DFT results

r2SCAN+D4 predicts that a neutral Li vacancy (site 1 of 2) in LiAg in P3m1 (36-atom cell, Ag-rich) has an energy of formation of 0.63 eV. PET-MAD-S 1.6 (machine-learned potential) gives a V_Ge⁰ center (site 5 of 7) in Ge7C in P-3m1, No. 164 (Ge-rich environment, 48 atoms per supercell) an energy of formation of 1.96 eV. LAK gives a neutral Sb vacancy (next to 1 Al, 1 Ga and 2 In) in In4GaAlSb6 in Pm (24-atom cell, from the pure elements) (remark: doubtful: it includes the strain energy of another functional's geometry) an energy of formation of 2.48 eV. MEAM (force field) gives a Li_i⁰ center in Li in Im-3m, No. 229 (54-atom supercell, referenced to the pure elements) (remark: doubtful) an energy of formation of 0.68 eV. GGA-PBEsol gives a V_N⁰ center (next to 1 Al, 4 Sc and 1 Y) in YSc6AlN8 in C2/m, No. 12 (32-atom supercell, referenced to the pure elements) (remark: doubtful: it includes the strain energy of another functional's geometry) an energy of formation of 3.30 eV. GGA-PBEsol predicts that a V_Al⁰ center in A15 Mo3Al (Mo-rich environment, 32 atoms per supercell) has an energy of formation of 2.90 eV. MS2 gives a V_Al⁰ center (site 2 of 4) in Ta2NbAl9 in C2/m, No. 12 (24-atom supercell, referenced to the pure elements) (remark: doubtful: it includes the strain energy of another functional's geometry) an energy of formation of 2.76 eV. DFT-LDA gives a Se_S⁰ center (site 2 of 3) in ordered ZrS1.5Se0.5 in P3m1, No. 156 (24-atom supercell, referenced to the pure elements) (remark: doubtful: it includes the strain energy of another functional's geometry) an energy of formation of 0.52 eV. WC predicts that a V_Sc⁰ center (site 1 of 3) in ordered Sc0.5In0.5N in Pmm2, No. 25 (24-atom supercell, referenced to the pure elements) (remark: doubtful: it includes the strain energy of another functional's geometry) has an energy of formation of 9.42 eV. rev-vdW-DF2 predicts that a V_W⁰ center in 2H-WS2 (S-rich environment, 24 atoms per supercell) has an energy of formation of 3.31 eV. GGA-PBE predicts that a neutral O interstitial in D019 WCo3 in P63/mmc (24-atom cell, Co-rich) has an energy of formation of 1.18 eV. GGA-PBE predicts that a V_As⁰ center in zinc-blende InAs (In-rich environment, 32 atoms per supercell) has an energy of formation of 2.05 eV. GGA-PBE predicts that a neutral Mo-on-Ru antisite in MoRu in P-6m2 (36-atom cell, Mo-rich) has an energy of formation of 0.94 eV. SevenNet-0 (machine-learned potential) gives a neutral Ti vacancy in epsilon-Ti2N in P42/mnm (24-atom cell, Ti-rich) an energy of formation of 3.45 eV. DFT-LDA predicts that a V_Te⁰ center (site 1 of 3) in ordered Bi2Se1.5Te1.5 in Cm, No. 8 (30-atom supercell, referenced to the pure elements) (remark: doubtful: it includes the strain energy of another functional's geometry) has an energy of formation of 1.65 eV. MACE-MPA-0 (machine-learned potential) predicts that a Ge_Te⁰ center in ordered GeS0.5Te0.5 in Cm, No. 8 (-2% biaxial strain in the (100) plane (hexagonal {0001}), 36-atom supercell, referenced to the pure elements) (remark: doubtful: it relaxed to a cell whose proportions differ from the given one's by over 8%) has an energy of formation of 0.87 eV. PET-OMAD-S (machine-learned potential) gives a neutral B vacancy (site 1 of 2) in MgHfB4 in Pmmm (24-atom cell, from the pure elements) an energy of formation of 2.74 eV. rev-vdW-DF2 gives a N_i⁰ center in TaAs in P-6m2, No. 187 (As-rich environment, 36 atoms per supercell) (remark: doubtful: it includes the strain energy of another functional's geometry) an energy of formation of 0.22 eV. GGA-PBE predicts that a neutral Ga vacancy in Al2GaBNP3 in Amm2 (32-atom cell, from the pure elements) (remark: doubtful: it includes the strain energy of another functional's geometry) has an energy of formation of 3.19 eV. PET-OMat-S+D3(BJ) (machine-learned potential) predicts that a Li_i⁰ center in chalcopyrite LiInTe2 in I-42d, No. 122 (32-atom supercell, referenced to the pure elements) has an energy of formation of -0.94 eV. GGA-PBEsol predicts that a V_P⁰ center (site 3 of 4) in Hf3Si3P8 in Imm2, No. 44 (28-atom supercell, referenced to the pure elements) (remark: doubtful: it includes the strain energy of another functional's geometry) has an energy of formation of 0.15 eV. GGA-PBEsol gives a V_O⁰ center (site 1 of 4) in YNbO4 in P21, No. 4 (24-atom supercell, referenced to the pure elements) an energy of formation of 5.36 eV. GGA-PBE gives a S_W⁰ center in a sheet of WSSe (36-atom supercell, referenced to the pure elements) (remark: doubtful: it includes the strain energy of another functional's geometry) an energy of formation of 5.34 eV. DFT-LDA gives a V_Hf⁰ center in HfSTe in P3m1, No. 156 (27-atom supercell, referenced to the pure elements) (remark: doubtful: it includes the strain energy of another functional's geometry) an energy of formation of 4.69 eV.